Computed values

[r²SCAN] amorphous phase of In-Ga-Zn-O with 3:1:2 cation stoichiometry, O atom (neighbours In at 2.05 Å (which has 5 O), In at 2.09 Å (6 O), In at 2.13 Å (6 O); 2.41 Å from the defect) at interstitial H (charge -1; as H on metal; nearest metals Zn at 1.7 Å, In at 1.9 Å, In at 2.2 Å, In at 2.8 Å and In at 3.2 Å) (remark: such values missed their lab check; a learned potential made the glass; usually not the lowest form at this charge): ¹⁷O quadrupole coupling C_Q (eQV_zz/h) = 2.91 MHz, electric field gradient asymmetry parameter = 0.50
[LAK on r2SCAN geometries] amorphous Ga-Zn oxide (Ga:Zn = 5:1), O atom (bonded to 1 Ga and 2 Zn; 3.44 Å from the defect) at interstitial H (charge -1; as H on metal; nearest metals Ga at 1.7 Å, Ga at 1.8 Å, Ga at 2.8 Å, Ga at 3.0 Å and Ga at 3.6 Å) (remark: such values missed their lab check; a learned potential made the glass; usually not the lowest form at this charge; includes a lasting rearrangement of the glass): ¹⁷O quadrupole coupling C_Q (eQV_zz/h) = 4.35 MHz